First-principles data

| crystal | symmetry | functional | density of states within about 0.4 eV of the Fermi level [states/eV per atom] |
|---|---|---|---|
| HfTiSi | P31m | AM05 | 0.664 |